| compound | symmetry | case | theory | result | experiment |
|---|---|---|---|---|---|
| orthorhombic HfSiO4 | Cmmm | - | PBE | lattice constant a 6.377 Å; lattice constant b 6.579 Å; lattice constant c 2.980 Å; density 7.186 g/cm³; mean distance to the nearest neighbour 1.863 Å; shortest distance between two atoms 1.778 Å | HfSiO4 (tetragonal, I41/amd): density 7 g/cm³ (298 K) |
| Cu2Sb-type MnAlGe | P4/nmm | Mg substituting for Mn, 25% Mg | PBEsol | lattice constant a 3.922 Å; lattice constant c 5.947 Å; mean distance from the doped site to its 12 nearest neighbours 2.695 Å; change in volume per atom 5.312 % | - |
| B20 OsSi | - | Co at the Os position, 25% Co doping | PBE | lattice constant a 4.717 Å; mean distance from the doped site to its 4 nearest neighbours 2.366 Å; change in volume per atom -4.705 % | - |
| SnSi2Ge3 | Cm | Ga substituting for Si (site 2 of 3), 1 in 12 | PBE | lattice constant a 7.090 Å; lattice constant b 12.33 Å; lattice constant c 7.100 Å; mean distance from the doped site to its 4 nearest neighbours 2.502 Å; change in volume per atom -0.018 % | - |
| rhombohedral Ti2CN | R-3m | B at the C position, 1 in every 7 substituted | PBEsol | lattice constant a 3.009 Å; lattice constant c 14.80 Å; mean distance from the doped site to its 6 nearest neighbours 2.160 Å; change in volume per atom 0.790 % | - |
| cubic ordered Si0.625Ge0.375 | P-43m | In at the Si position (next to 4 Si), 5% In doping | r2SCAN | lattice constant a 5.552 Å; mean distance from the doped site to its 4 nearest neighbours 2.534 Å; change in volume per atom 1.931 % | - |
| orthorhombic WTi2VO8 | C222 | - | PBEsol | lattice constant a 5.467 Å; lattice constant b 9.125 Å; lattice constant c 5.470 Å; density 5.580 g/cm³; mean distance to the nearest neighbour 1.920 Å; mean distance from Ti to its 6 nearest neighbours 1.977 Å | - |
| SnMoS4 | Pmmn | As substituting for S (next to 2 Mo and 1 Sn), 1 in 16 | PBE+D3(BJ) | lattice constant a 3.385 Å; lattice constant b 11.33 Å; lattice constant c 6.371 Å; mean distance from the doped site to its 3 nearest neighbours 2.574 Å; change in volume per atom 2.033 % | - |
| cubic SnTe | - | - | PBE | lattice constant a 6.396 Å | a = 6.31 Å (rocksalt) |
| trigonal ordered GaSe0.5S0.5 | P-3m1 | - | PBE+D3(BJ) | lattice constant a 3.680 Å; lattice constant c 15.66 Å; density 4.529 g/cm³; mean distance to the nearest neighbour 2.408 Å; mean spacing of the layers 7.829 Å | - |
| alpha-CsCl | Pm-3m | - | PBEsol | lattice constant a 4.068 Å; density 4.152 g/cm³; mean distance to the nearest neighbour 3.523 Å; shortest distance between two atoms 3.523 Å | a = 4.11 Å (CsCl type), density 3.988 g/cm³ (CsCl structure, 298 K, X-ray density, X-ray diffraction) |
| tetragonal ordered Sn0.0625Ge0.0625Si0.875 | P-42m | Al at the Si position (site 1 of 5), 1 in every 28 substituted | PBE | lattice constant a 5.563 Å; lattice constant c 11.20 Å; mean distance from the doped site to its 4 nearest neighbours 2.464 Å; change in volume per atom 0.779 % | - |